formula; symmetry; system; method; remark; result
Zn4TeSe3; #160; Dy substitutional on Zn, site 3a at 0 0 0.75, in the growth that favours it most; r²SCAN+rVV10 with HSE06 band edges; -; defect formation enthalpy with the Fermi energy at midgap 1.41 eV
podlesnoite (BaCa2(CO3)2F2); -; antisite O on the F sublattice, in the growth that favours it most; r²SCAN with HSE06 band edges; further charges may be stable; "defect formation energy at the valence band maximum (q = 0) 1.60 eV; defect formation energy at the valence band maximum (q = -1) 3.96 eV"